Calculated properties

[DFT-PBEsol] Mg4O8SiTi in P3m1, F atom occupying an O lattice site (site 1 of 4), 6.25% F substitution: lattice parameter a = 5.977 Å, cell length c = 4.968 Å, mean dopant–neighbour distance over the 4 closest atoms = 2.007 Å, ΔV/V (per-atom volumes) = 0.877 %
[DFT-PBE] LiH in Fm-3m: lattice parameter a = 4.025 Å; vs experimental value: a = 4.063 Å (rock-salt, single crystal, 298 K, tritide, 7LiT isotopic composition, x-ray diffraction)
[DFT-PBEsol] C3NTi4 in Pm-3m, S atom occupying a N lattice site, 1-in-4 replacement: lattice parameter a = 4.316 Å, mean dopant–neighbour distance over the 6 closest atoms = 2.302 Å, ΔV/V (per-atom volumes) = 3.334 %
[r²SCAN+D3(BJ)] MoSeS in P-3m1, As substituting for Se (site 2 of 2), 1 in 12: lattice parameter a = 3.236 Å, cell length c = 25.16 Å, mean dopant–neighbour distance over the 3 closest atoms = 2.515 Å, ΔV/V (per-atom volumes) = -0.572 %
[DFT-PBEsol] CGeSi2 in R3m, N atom occupying a C lattice site (site 2 of 2), 1-in-8 replacement: lattice parameter a = 3.430 Å, cell length c = 35.47 Å, mean dopant–neighbour distance over the 4 closest atoms = 2.035 Å, ΔV/V (per-atom volumes) = 0.563 %
[DFT-PBEsol] PdNi3 in Pmmm: lattice parameter a = 2.574 Å, unit-cell parameter b = 3.490 Å, cell length c = 5.139 Å, ρ = 10.16 g/cc, average distance from each atom to its closest neighbor = 2.457 Å, shortest interatomic contact = 2.392 Å
[DFT-PBEsol] lithium aluminate in P4/mmm: lattice parameter a = 2.847 Å, cell length c = 3.710 Å, ρ = 3.641 g/cc, average distance from each atom to its closest neighbor = 1.855 Å, mean Al–neighbor distance (6 nearest neighbors) = 1.960 Å; vs experimental value: LiAlO2 (γ, P41212): density 2.55 g/cm³
[DFT-r2SCAN] C2Hf3N4Ti3 in Cm: lattice parameter a = 10.41 Å, unit-cell parameter b = 3.134 Å, cell length c = 8.887 Å
[DFT-PBEsol] chalcopyrite zinc tin antimonide, Ga atom occupying a Sn lattice site, 1-in-8 replacement: lattice parameter a = 6.235 Å, cell length c = 12.58 Å, mean dopant–neighbour distance over the 4 closest atoms = 2.661 Å, ΔV/V (per-atom volumes) = -1.702 %
[DFT-PBE] H7OZr4 in P-43m: lattice parameter a = 4.870 Å
[DFT-PBEsol] CdHgS4Zn2 in P3m1, +2.4% biaxial strain in the (0001) plane: lattice parameter a = 4.039 Å, cell length c = 12.88 Å
[DFT-PBE] ordered Al0.6Ga0.4N in R-3m: lattice parameter a = 2.935 Å, cell length c = 36.01 Å
[DFT (LDA)] ordered Ga0.5Al0.5Sb in R3m: lattice parameter a = 4.311 Å, cell length c = 21.11 Å, ρ = 4.989 g/cc, average distance from each atom to its closest neighbor = 2.633 Å, shortest interatomic contact = 2.627 Å
[DFT-r2SCAN] ordered SnS0.5Te0.5 in R-3m: lattice parameter a = 4.316 Å, cell length c = 20.95 Å
[DFT-PBEsol] HfN3Ti2 in I4/mmm: lattice parameter a = 3.060 Å, cell length c = 12.99 Å, ρ = 8.639 g/cc, average distance from each atom to its closest neighbor = 2.088 Å, shortest interatomic contact = 2.050 Å
[r²SCAN+D3(BJ)] HfPtS2Se2 in Pm, Sb atom occupying a Se lattice site (next to 2 Hf and 1 Pt), 1-in-8 replacement: lattice parameter a = 6.001 Å, unit-cell parameter b = 3.617 Å, cell length c = 6.063 Å, mean dopant–neighbour distance over the 3 closest atoms = 2.941 Å, ΔV/V (per-atom volumes) = 0.566 %
[DFT-PBEsol] BaS2Sn, slab cut parallel to the (010) plane, film thickness ~12 Å: lattice parameter a = 6.063 Å, unit-cell parameter b = 6.213 Å, average distance from each atom to its closest neighbor = 2.683 Å, distance between the outermost atomic planes = 9.118 Å
[DFT-PBEsol] AlPd6Zn in P4/mmm: lattice parameter a = 3.855 Å, cell length c = 7.665 Å, ρ = 10.65 g/cc, average distance from each atom to its closest neighbor = 2.712 Å, mean Pd–neighbor distance (12 nearest neighbors) = 2.721 Å
[DFT-r2SCAN] GeSi3Ti3W in Pm: lattice parameter a = 4.893 Å, unit-cell parameter b = 3.018 Å, cell length c = 8.146 Å, lattice angle β of the conventional cell = 90.16 deg
[DFT-PBE] Sn2GeSi in R3m, Sb substituting for Sn (next to 1 Si and 3 Sn), 1 in 14: lattice parameter a = 4.328 Å, cell length c = 21.63 Å, mean dopant–neighbour distance over the 4 closest atoms = 2.776 Å, ΔV/V (per-atom volumes) = 0.340 %
[DFT-PBE] ZnSnO3 in R32, N substituting for O (site 2 of 2), 1 in 24: lattice parameter a = 5.355 Å, cell length c = 14.40 Å, mean dopant–neighbour distance over the 4 closest atoms = 2.173 Å, ΔV/V (per-atom volumes) = 0.221 %
[rVV10] SeTeW in P63mc, Cl atom occupying a Se lattice site, 1-in-8 replacement: lattice parameter a = 3.461 Å, cell length c = 13.70 Å, mean dopant–neighbour distance over the 3 closest atoms = 2.579 Å, ΔV/V (per-atom volumes) = -0.584 %
[DFT-PBEsol] D019 Fe3Ga in P63/mmc: lattice parameter a = 5.094 Å, cell length c = 4.111 Å, ρ = 8.529 g/cc, average distance from each atom to its closest neighbor = 2.469 Å, shortest interatomic contact = 2.442 Å
[DFT-r2SCAN] Ga2InN6Sc3 in Cm: lattice parameter a = 16.17 Å, unit-cell parameter b = 3.150 Å, cell length c = 5.466 Å, ρ = 5.984 g/cc, average distance from each atom to its closest neighbor = 2.182 Å, lattice angle β of the conventional cell = 109.4 deg
[DFT-r2SCAN] C3SiTi2W2 in P-3m1, Nb atom occupying a W lattice site (3-fold site), 8.33% Nb substitution: lattice parameter a = 3.076 Å, cell length c = 22.55 Å, mean dopant–neighbour distance over the 3 closest atoms = 2.179 Å, ΔV/V (per-atom volumes) = 0.383 %
[DFT-PBEsol] SiC in C2: lattice parameter a = 4.255 Å, unit-cell parameter b = 14.06 Å, cell length c = 2.890 Å
[DFT-PBEsol] La3In4Cl in I4/mcm: lattice parameter a = 8.623 Å, cell length c = 11.64 Å, ρ = 6.993 g/cc, average distance from each atom to its closest neighbor = 2.977 Å, mean Cl–neighbor distance (6 nearest neighbors) = 3.130 Å
[DFT-r2SCAN] A15 niobium-germanium, Ga atom occupying a Ge lattice site, 25% Ga substitution: lattice parameter a = 5.148 Å, mean dopant–neighbour distance over the 12 closest atoms = 2.894 Å, ΔV/V (per-atom volumes) = 0.179 %
[DFT-PBEsol] cubic potassium tantalate, Ba atom occupying a K lattice site, 14.3% Ba substitution: lattice parameter a = 4.001 Å, mean dopant–neighbour distance over the 12 closest atoms = 2.811 Å, ΔV/V (per-atom volumes) = 1.046 %
[DFT-PBEsol] TiCoNiAl in P4mm: lattice parameter a = 2.919 Å, cell length c = 5.757 Å, ρ = 6.516 g/cc, average distance from each atom to its closest neighbor = 2.488 Å, shortest interatomic contact = 2.471 Å
[DFT-PBEsol] SnGeO4 in P-421m, In substituting for Sn, 1 in 4: lattice parameter a = 4.618 Å, cell length c = 6.144 Å, mean dopant–neighbour distance over the 6 closest atoms = 2.119 Å, ΔV/V (per-atom volumes) = 1.294 %
[DFT-PBEsol] Li2AgPb, (110) film, about 9 Å thick: lattice parameter a = 4.687 Å, unit-cell parameter b = 6.628 Å, average distance from each atom to its closest neighbor = 2.761 Å, distance between the outermost atomic planes = 7.772 Å